We ran PBEsol on stumpflite (PtSb) (r2SCAN-relaxed structure) and found that its G/A (ballistic) across (0001) is 0.734 ×10¹⁵ S/m², its G/A (ballistic) across (10-10) is 0.732 ×10¹⁵ S/m², its G/A (ballistic) across (11-20) is 0.742 ×10¹⁵ S/m² and its G/A (ballistic) across (10-11) is 0.723 ×10¹⁵ S/m². When CuAl2-type AgIn$_{2}$ (r2SCAN-relaxed structure) is calculated with r2SCAN+SOC, the G/A (ballistic) across (001) is 0.795 ×10¹⁵ S/m², the G/A (ballistic) across (100) is 0.790 ×10¹⁵ S/m², the G/A (ballistic) across (110) is 0.729 ×10¹⁵ S/m², the G/A (ballistic) across (101) is 0.762 ×10¹⁵ S/m² and the G/A (ballistic) across (111) is 0.779 ×10¹⁵ S/m². We ran HSE06 on Li5Tl2 in R-3m (r2SCAN structure) and found that its G/A (ballistic) across (0001) is 0.584 ×10¹⁵ S/m², its G/A (ballistic) across (10-10) is 0.592 ×10¹⁵ S/m², its G/A (ballistic) across (11-20) is 0.578 ×10¹⁵ S/m² and its G/A (ballistic) across (10-11) is 0.595 ×10¹⁵ S/m². When Ti$_{2}$PbC MAX phase (r2SCAN-relaxed structure) is calculated with r2SCAN, the G/A (ballistic) across (0001) is 0.284 ×10¹⁵ S/m², the G/A (ballistic) across (10-10) is 0.694 ×10¹⁵ S/m², the G/A (ballistic) across (11-20) is 0.690 ×10¹⁵ S/m² and the G/A (ballistic) across (10-11) is 0.688 ×10¹⁵ S/m². We ran HSE06 on LaPd2Si2 in I4/mmm (r2SCAN structure) and found that its G/A (ballistic) across (001) is 0.735 ×10¹⁵ S/m², its G/A (ballistic) across (100) is 0.522 ×10¹⁵ S/m², its G/A (ballistic) across (110) is 0.508 ×10¹⁵ S/m², its G/A (ballistic) across (101) is 0.581 ×10¹⁵ S/m² and its G/A (ballistic) across (111) is 0.540 ×10¹⁵ S/m². We ran LAK on A15 Nb$_{3}$Rh (r2SCAN-relaxed structure) and found that its G/A (ballistic) across (001) is 0.472 ×10¹⁵ S/m², its G/A (ballistic) across (110) is 0.487 ×10¹⁵ S/m² and its G/A (ballistic) across (111) is 0.511 ×10¹⁵ S/m². We ran r2SCAN on LaMg2Ni in Cmcm (r2SCAN structure, axes a < c < b) and found that its G/A (ballistic) across (111) is 0.449 ×10¹⁵ S/m². We ran LAK on Au7 Rb3 in Cmmm, No. 65 (r2SCAN-optimized geometry with lattice parameters a < c < b) and found that its G/A (ballistic) across (001) is 0.302 ×10¹⁵ S/m², its G/A (ballistic) across (100) is 0.135 ×10¹⁵ S/m², its G/A (ballistic) across (010) is 0.165 ×10¹⁵ S/m², its G/A (ballistic) across (110) is 0.148 ×10¹⁵ S/m², its G/A (ballistic) across (101) is 0.229 ×10¹⁵ S/m² and its G/A (ballistic) across (011) is 0.274 ×10¹⁵ S/m². When Au1 Ca1 In1 in Pnma, No. 62 (structure optimized with r2SCAN, axes chosen so that c > a > b) is calculated with PBEsol, the G/A (ballistic) across (001) is 0.373 ×10¹⁵ S/m², the G/A (ballistic) across (100) is 0.301 ×10¹⁵ S/m², the G/A (ballistic) across (010) is 0.409 ×10¹⁵ S/m², the G/A (ballistic) across (110) is 0.389 ×10¹⁵ S/m², the G/A (ballistic) across (101) is 0.353 ×10¹⁵ S/m² and the G/A (ballistic) across (011) is 0.409 ×10¹⁵ S/m². When beta-Ca is calculated with r2SCAN+SOC (remark: not checked against measurements; the lattice has imaginary phonons at 295 K in one or more functionals), the G/A (ballistic) across (001) is 0.698 ×10¹⁵ S/m², the G/A (ballistic) across (110) is 0.682 ×10¹⁵ S/m², the G/A (ballistic) across (111) is 0.657 ×10¹⁵ S/m² and the ⟨G/A⟩ in the ballistic limit, averaged over all plane normals is 0.683 ×10¹⁵ S/m². When Mg5Ga2 in Ibam (r2SCAN structure, axes c < a < b) is calculated with PBEsol, the G/A (ballistic) across (111) is 0.512 ×10¹⁵ S/m². We ran LAK on Ca1 Cd2 Pd1 in Pnma, No. 62 (after r2SCAN structural relaxation, unit cell with c < a < b) and found that its G/A (ballistic) across (001) is 0.419 ×10¹⁵ S/m², its G/A (ballistic) across (100) is 0.462 ×10¹⁵ S/m², its G/A (ballistic) across (010) is 0.510 ×10¹⁵ S/m², its G/A (ballistic) across (110) is 0.497 ×10¹⁵ S/m², its G/A (ballistic) across (101) is 0.437 ×10¹⁵ S/m² and its G/A (ballistic) across (011) is 0.439 ×10¹⁵ S/m². When Rh1 Si1 Y1 in Pnma, No. 62 (structure optimized with r2SCAN, axes chosen so that c > a > b) is calculated with HSE06, the G/A (ballistic) across (001) is 0.237 ×10¹⁵ S/m², the G/A (ballistic) across (100) is 0.245 ×10¹⁵ S/m², the G/A (ballistic) across (010) is 0.368 ×10¹⁵ S/m², the G/A (ballistic) across (110) is 0.347 ×10¹⁵ S/m², the G/A (ballistic) across (101) is 0.257 ×10¹⁵ S/m² and the G/A (ballistic) across (011) is 0.361 ×10¹⁵ S/m². When Cu4 Ge4 Sc3 in Immm, No. 71 (relaxed using the r2SCAN functional, a the shortest axis and c the longest) is calculated with PBEsol, the G/A (ballistic) across (001) is 0.185 ×10¹⁵ S/m², the G/A (ballistic) across (100) is 0.297 ×10¹⁵ S/m², the G/A (ballistic) across (010) is 0.258 ×10¹⁵ S/m², the G/A (ballistic) across (110) is 0.303 ×10¹⁵ S/m², the G/A (ballistic) across (101) is 0.290 ×10¹⁵ S/m² and the G/A (ballistic) across (011) is 0.257 ×10¹⁵ S/m². We ran TASK on C54 TiSi2 in Fddd (with a the shortest axis and c the longest) (remark: not checked against measurements) and found that its G/A (ballistic) across (111) is 0.637 ×10¹⁵ S/m² and its ⟨G/A⟩ in the ballistic limit, averaged over all plane normals is 0.617 ×10¹⁵ S/m². When Lu2 Ni3 Si5 in Ibam, No. 72 (after r2SCAN structural relaxation, unit cell with c < a < b) is calculated with HSE06, the G/A (ballistic) across (111) is 0.349 ×10¹⁵ S/m².